Calculated properties

An O atom (bonded to 1 In and 2 Ga at 1.86 to 2.15 Å) in InGaZnO4 in a low-density amorphous state at 4.75 g/cm³ (defect-free, quenched sample 1) was studied in LAK on r²SCAN geometries (remark: such values missed their lab check; a learned potential made the glass), where its quadrupole coupling C_Q of ¹⁷O equals 4.06 MHz.